Q: What does HSE06 give for the (11-20) La2IrAg surface in R-3m (4.2 Å thick layer)?
A: The calculated band gap is 0.00 eV.

Q: What does HSE06 give for a thin film exposing the (001) face of MgCu4P2 (roughly 9 angstroms thick, using the ordered phase's crystallographic axes, outermost magnesium atoms replaced by cadmium)?
A: The calculated band gap is 0.00 eV.

Q: What does HSE06 give for Ca6SeTe4S in C2/m?
A: The calculated band gap is 2.33 eV.

Task: estimate the HSE06 result for the (100) surface of HfPd2Cu in Pmmn (6.8 Å film).
Answer: calculated band gap 0.00 eV

Task: estimate the HISS result for a thin film exposing the (001) face of Nb2Ru (~10 Å thick, outermost Nb replaced by Ta).
Answer: calculated band gap 0.00 eV

Q: What does PBEsol give for the (100) Sc2Zn surface in Pnma (12.3 Å thick layer)?
A: The calculated band gap is 0.00 eV.

Q: What does HSEsol give for the (11-20) SrGa5 surface in P6/mmm (4.6 Å thick layer)?
A: The calculated band gap is 0.00 eV.

Q: What does PBEsol+D3(BJ) give for the (10-10) surface of KN3 in R-3m (10.7 Å film)?
A: The calculated band gap is 2.02 eV.

Q: What does HSE06 give for the (110) Ti2Ni surface in I4/mmm (12.6 Å thick layer)?
A: The calculated band gap is 0.00 eV.

Task: estimate the r²SCAN+rVV10 result for Sc6Co3AsP2 in C2.
Answer: calculated band gap 0.00 eV

Task: estimate the HSE06 result for the (100) V3Ru5 surface in Pbam (13.0 Å thick layer).
Answer: calculated band gap 0.00 eV

Task: estimate the B3LYP result for Cd4SSe2Te in Amm2.
Answer: calculated band gap 1.34 eV